Calculated properties

We ran HSE06 on a thin (001)-oriented layer of TiPd2 (slab thickness of about 9 Å) and found that its computed bandgap is 0.00 eV.
When monoclinic Co2Sb2TeS (#4) is calculated with HSE06 (remark: doubtful), the computed bandgap is 0.24 eV.
When tetragonal TaPd2Zn (110) (#123) (film 8.0 angstroms in thickness) is calculated with LDA, the computed bandgap is 0.00 eV.
We ran PBEsol on tetragonal Hf2WPb (#123) and found that its computed bandgap is 0.00 eV.
We ran r²SCAN on tetragonal Ba2VO4 (#139) (remark: doubtful: the gap is so narrow that the bands may be crossed or inverted) and found that its computed bandgap is 0.02 eV.
When trigonal Pb2CdSTe2 (11-20) (#164) (film 4.3 angstroms in thickness) is calculated with HSE06, the computed bandgap is 1.83 eV.
We ran HSE06 on the (100) surface of ScZr2Au6 (C2/m) (6.5 Å film) and found that its computed bandgap is 0.00 eV.
We ran HISS+SOC on the (100) surface of Zr2AuAl2 (P4/mbm) (13.1 Å film) and found that its computed bandgap is 0.00 eV.